Computed values

When AgCuAl2O4 [P-6m2, hexagonal] is calculated with HSE06, the calculated smallest direct gap is 3.579 eV. When ordered MgAl0.5In1.5O4 [R-3m, rhombohedral] is calculated with HISS, the calculated smallest direct gap is 4.769 eV. When ordered InP0.5Sb0.5 [I-42d, tetragonal] is calculated with MN15, the calculated smallest direct gap is 1.526 eV. When zinc titanium nitride (ZnTiN2) [I-42d, tetragonal] (+4.5% biaxial strain in the (001) plane, other dimensions held) is calculated with SG4, the calculated smallest direct gap is 2.480 eV.